First-principles data

| Formula | Space group | Case | Theory | Remark | A_iso(¹³C) [MHz] | Dipolar part of the ¹³C hyperfine interaction, (A∥ − A_iso)/2 [MHz] |
|---|---|---|---|---|---|---|
| 4H-silicon carbide | - | silver substituting for silicon, 4H polytype, charge -2, spin 1/2, on the hexagonal site of Si, about C1 symmetry, nucleus: C with 3 Si at 1.81 to 1.83 Å and 1 Ag at 2.14 Å, 3.44 Å from the atom with the most spin | r²SCAN on HSE06 geometries | in a test radical the isotropic part was over 25% off the all-electron value | 38.1 | 22.7 |
| carbon (C) | Fd-3m, #227 | complex of a substitutional magnesium atom and a substitutional tin atom, charge -1, spin 1/2, about C1 symmetry, nucleus: C with 3 C at 1.49 to 1.53 Å and 1 Mg at 2.00 Å, 2.14 Å from the atom with the most spin | r²SCAN on HSE06 geometries | in a test radical the isotropic part was over 25% off the all-electron value | 179 | 35.4 |